Computed values

Formula  Space group  Functional  Result
rubidium gold titanium telluride (RbAuTiTe3)  P21/m, No. 11  the learned potential PET-MAD, at its own relaxed structure and not DFT's  volume V from ML-potential-only geometry optimization 30.78 Å³/atom; ΔE_f (MLIP-only relaxation) -0.805 eV/atom; energy relative to competing phases after MLIP-only relaxation 17 meV atom⁻¹
Tl2HgSb2Te5  R3m, No. 160  hybrid DFT (HSE06)  calculated VBM–CBM gap 0.57 eV